{"compound": "UAu2Al", "space_group": "Pnma", "method": "DFT-r2SCAN", "remark": "not the ground state", "near-Fermi-level density of states (DOS, window half-width ≈ 0.4 eV) [states/eV per atom]": 0.875, "electron spin polarization in an energy window around E_F [%]": 47.97, "largest local magnetic moment (spin contribution) [μ_B]": 2.499}
{"compound": "Ca3PtZn8", "space_group": "R-3m", "method": "DFT-HSE06", "near-Fermi-level density of states (DOS, window half-width ≈ 0.4 eV) [states/eV per atom]": 0.362}
{"compound": "Cr23C6", "space_group": "Fm-3m", "system": "Sc(Cr) defect (12-fold site), 1/23 substitution", "method": "DFT-r2SCAN", "near-Fermi-level density of states (DOS, window half-width ≈ 0.4 eV) [states/eV per atom]": 0.802}
{"compound": "Nb6C3N", "space_group": "R3", "system": "Ge(C) defect (site 1 of 3), 1/12 substitution", "method": "MS-B86bl", "near-Fermi-level density of states (DOS, window half-width ≈ 0.4 eV) [states/eV per atom]": 0.429}
{"compound": "CoNi5Ge2", "space_group": "Pbam", "system": "Si(Ge) defect, 1/8 substitution", "method": "AM05", "near-Fermi-level density of states (DOS, window half-width ≈ 0.4 eV) [states/eV per atom]": 0.903, "electron spin polarization in an energy window around E_F [%]": -24.12, "net magnetic moment of the simulation cell (spin only) [μ_B]": 4.358, "largest local magnetic moment (spin contribution) [μ_B]": 0.592}
{"compound": "Y2Pd6Sb3", "space_group": "P-62m", "method": "r2SCAN+SOC", "near-Fermi-level density of states (DOS, window half-width ≈ 0.4 eV) [states/eV per atom]": 0.414}
{"compound": "Ca2Pd4ZnGe3", "space_group": "P-4m2", "system": "In substituting for Pd (site 1 of 3), 1 in 16", "method": "DFT-PBEsol", "near-Fermi-level density of states (DOS, window half-width ≈ 0.4 eV) [states/eV per atom]": 0.483}
{"compound": "Ta4WMo3", "space_group": "Pmmm", "system": "v(Ta)⁰ defect (next to 4 Mo and 4 W), 32-site supercell", "method": "r2SCAN+SOC", "near-Fermi-level density of states (DOS, window half-width ≈ 0.4 eV) [states/eV per atom]": 0.784}
{"compound": "RhCo7", "space_group": "Fm-3m", "method": "DFT-PBEsol", "near-Fermi-level density of states (DOS, window half-width ≈ 0.4 eV) [states/eV per atom]": 1.241, "electron spin polarization in an energy window around E_F [%]": -47.42, "largest local magnetic moment (spin contribution) [μ_B]": 1.826}
{"compound": "A15 V3Pt", "system": "Hf(V) defect, doped with 16.7% hafnium", "method": "rSCAN", "near-Fermi-level density of states (DOS, window half-width ≈ 0.4 eV) [states/eV per atom]": 1.081}
{"compound": "MoVSe4", "space_group": "Pmma", "system": "Va(Se)⁰ defect (next to 1 Mo and 2 V), 24-site supercell", "method": "r2SCAN+rVV10", "remark": "doubtful", "near-Fermi-level density of states (DOS, window half-width ≈ 0.4 eV) [states/eV per atom]": 0.387, "electron spin polarization in an energy window around E_F [%]": 2.73, "net magnetic moment of the simulation cell (spin only) [μ_B]": 3.34, "largest local magnetic moment (spin contribution) [μ_B]": 1.232}
{"compound": "Sn5Te6", "space_group": "C2/m", "system": "P(Te) defect (site 1 of 2), 1/18 substitution", "method": "DFT-PBEsol", "near-Fermi-level density of states (DOS, window half-width ≈ 0.4 eV) [states/eV per atom]": 0.487}
{"compound": "Y5AgZn2", "space_group": "Fmmm", "system": "La(Y) defect (15-fold site), 1/20 substitution", "method": "DFT-PBEsol", "near-Fermi-level density of states (DOS, window half-width ≈ 0.4 eV) [states/eV per atom]": 1.163}
{"compound": "LiZrMn2Se6", "space_group": "P-3m1", "system": "v(Se)⁰ defect (next to 3 Mn), 30-site supercell", "method": "r2SCAN+rVV10", "near-Fermi-level density of states (DOS, window half-width ≈ 0.4 eV) [states/eV per atom]": 0.282, "electron spin polarization in an energy window around E_F [%]": 90.72, "net magnetic moment of the simulation cell (spin only) [μ_B]": 23, "largest local magnetic moment (spin contribution) [μ_B]": 4.041}
{"compound": "Nb3WMo4", "space_group": "P4/mmm", "system": "v(Nb)⁰ defect (site 1 of 2), 32-site supercell", "method": "rMS-RPBEl", "near-Fermi-level density of states (DOS, window half-width ≈ 0.4 eV) [states/eV per atom]": 0.689}
{"compound": "La2Zn2Al3", "space_group": "Cmcm", "method": "DFT-HSE06", "near-Fermi-level density of states (DOS, window half-width ≈ 0.4 eV) [states/eV per atom]": 0.405, "G_VRH [GPa]": 47.46, "Young's modulus (Voigt–Reuss–Hill average) [GPa]": 114.6, "ν_VRH": 0.207}
{"compound": "Y8Ge3PS4", "space_group": "R-3m", "system": "v(S)⁰ defect (site 1 of 2), 32-site supercell", "method": "DFT-PBEsol", "near-Fermi-level density of states (DOS, window half-width ≈ 0.4 eV) [states/eV per atom]": 0.335}
{"compound": "LaFe5Al7", "space_group": "C2", "method": "TM", "near-Fermi-level density of states (DOS, window half-width ≈ 0.4 eV) [states/eV per atom]": 0.625, "electron spin polarization in an energy window around E_F [%]": -18.77, "largest local magnetic moment (spin contribution) [μ_B]": 2.147}
{"compound": "CrNi2", "space_group": "I4/mmm", "system": "Ni(Cr)⁰ defect, 27-site supercell", "method": "DFT-PBEsol", "near-Fermi-level density of states (DOS, window half-width ≈ 0.4 eV) [states/eV per atom]": 1.239}
{"compound": "Pt9ZnSn2", "space_group": "P4/mmm", "system": "Bi(Sn) defect, 1/8 substitution", "method": "DFT-PBEsol", "near-Fermi-level density of states (DOS, window half-width ≈ 0.4 eV) [states/eV per atom]": 0.502}
{"compound": "NiAs-type AlP", "space_group": "P6_3/mmc", "method": "vdW-DF-C09", "near-Fermi-level density of states (DOS, window half-width ≈ 0.4 eV) [states/eV per atom]": 0.184}
{"compound": "UTcC2", "space_group": "Pnma", "method": "rVV10+SOC", "near-Fermi-level density of states (DOS, window half-width ≈ 0.4 eV) [states/eV per atom]": 1.168}
{"compound": "Hf2ZrC2", "space_group": "R-3m", "system": "N(C) defect, 1/14 substitution", "method": "DFT-r2SCAN", "near-Fermi-level density of states (DOS, window half-width ≈ 0.4 eV) [states/eV per atom]": 0.457}
{"compound": "Ba2PdCuAl6", "space_group": "R-3m", "method": "DFT-PBEsol", "near-Fermi-level density of states (DOS, window half-width ≈ 0.4 eV) [states/eV per atom]": 0.318}
{"compound": "Ti2NbRuAl4", "space_group": "Pmmm", "system": "Ti(Al)⁰ defect (next to 4 Al, 4 Nb and 4 Ti), 32-site supercell", "method": "DFT (LDA)", "near-Fermi-level density of states (DOS, window half-width ≈ 0.4 eV) [states/eV per atom]": 0.689}
{"compound": "Ca3Au9Sn2", "space_group": "C2/m", "method": "DFT-HSE06", "near-Fermi-level density of states (DOS, window half-width ≈ 0.4 eV) [states/eV per atom]": 0.301}
{"compound": "A-site-ordered perovskite LaCr4Cu3O12", "system": "Cl(O) defect, 1/24 substitution", "method": "DFT-PBEsol", "near-Fermi-level density of states (DOS, window half-width ≈ 0.4 eV) [states/eV per atom]": 0.387, "electron spin polarization in an energy window around E_F [%]": 78.25, "net magnetic moment of the simulation cell (spin only) [μ_B]": 13, "largest local magnetic moment (spin contribution) [μ_B]": 1.869}
{"compound": "BaCuZn2", "space_group": "R-3m", "system": "C(i)⁰ defect, 32-site supercell", "method": "DFT-PBEsol", "near-Fermi-level density of states (DOS, window half-width ≈ 0.4 eV) [states/eV per atom]": 0.567}
{"compound": "ScNi4Ga", "space_group": "F-43m", "system": "Mn(Ni) defect, 1/16 substitution", "method": "r2SCAN+rVV10", "near-Fermi-level density of states (DOS, window half-width ≈ 0.4 eV) [states/eV per atom]": 0.687, "electron spin polarization in an energy window around E_F [%]": 0.30, "net magnetic moment of the simulation cell (spin only) [μ_B]": 4.025, "largest local magnetic moment (spin contribution) [μ_B]": 3.263}
{"compound": "TaSi2C3", "space_group": "Cm", "system": "Si(i)⁰ defect, 36-site supercell", "method": "DFT-r2SCAN", "near-Fermi-level density of states (DOS, window half-width ≈ 0.4 eV) [states/eV per atom]": 0.168}
{"compound": "Cu2ZnSnSe2Te2", "space_group": "Fmm2", "system": "neutral Se vacancy, 32-atom cell", "method": "BEEF-vdW", "near-Fermi-level density of states (DOS, window half-width ≈ 0.4 eV) [states/eV per atom]": 0.168}
{"compound": "Y4ScSe7", "space_group": "Cm", "system": "v(Y)⁰ defect (site 1 of 4), 36-site supercell", "method": "SOGGA", "near-Fermi-level density of states (DOS, window half-width ≈ 0.4 eV) [states/eV per atom]": 0.056}